Simulation summary

## Ti3SiO8 (C2/m, no. 12), lattice fixed to that of Sn3SiO8
HSE06 hybrid DFT results
calculated VBM–CBM gap: 2.7 eV

## Sc3AlN4 (P-43m)
LAK results
me*: 0.48 m0

## YScHf2O7 (C2, no. 5)
MACE-MPA-0+D3(BJ) (machine-learned potential) results
frequency of the lowest Γ-point optical mode (negative values denote imaginary frequencies): 51.33 1/cm

## MgCd3Te4 (P3m1)
MACE-MPA-0 (machine-learned potential) results
volume per atom: 36 A^3/atom

## simple cubic As
MACE-MPA-0 (machine-learned potential) results
longitudinal sound velocity vl (polycrystalline): 4.806 km/s
transverse wave speed cT in a polycrystalline solid: 2.661 km/s
elastic Debye temperature θD: 323.9 K
lab value: As (phase not stated): Debye temperature 282 K (calorimetric, near 0 K, from T^3 law)

## HfTaNbN3 (P2_1/m, no. 11)
PET-OMat-S (machine-learned potential) results
frequency of the lowest Γ-point optical mode (negative values denote imaginary frequencies): 86.89 1/cm

## YNb (Cm, no. 8), -3% [100] uniaxial strain
GGA-PBE results
density of states within about 0.2 eV of the Fermi energy: 1.232 states/eV per atom
strain-induced change in total energy: 3.430 meV atom⁻¹
uniaxial stress σ (positive in tension): -1.586 GPa

## BaZrIn6 (P4/mmm, no. 123), +1% [001] uniaxial strain
GGA-PBEsol results
volume per atom: 25 A^3/atom